{"compound": "orthorhombic NbIrSi", "space_group": "Pnma", "method": "optB88-vdW", "computed band gap Eg [eV]": 0.00}